Computed values

r2SCAN run on amorphous InGaZnO4, O atom (bonded to 3 Zn; to 4 Zn without the defect; 1.76 Å from the defect) at interstitial H (charge -1; as a hydroxyl; nearest metals Zn at 2.4 Å, Zn at 2.4 Å, Zn at 2.4 Å, Zn at 2.9 Å and Zn at 3.0 Å) (remark: such values missed their lab check; a learned potential made the glass; metals trap two of the electrons, and in HSE06 such forms are almost never as stable as charge +1; includes a lasting rearrangement of the glass) finished: ¹⁷O quadrupole coupling C_Q (eQV_zz/h) = 3.74 MHz, electric-field-gradient (EFG) asymmetry η = 0.87